| Crystal | Space group | Theory | Formation energy per atom [eV/atom] |
|---|---|---|---|
| BCu₆Ti₂ | Fm-3m | PBEsol | 0.12 |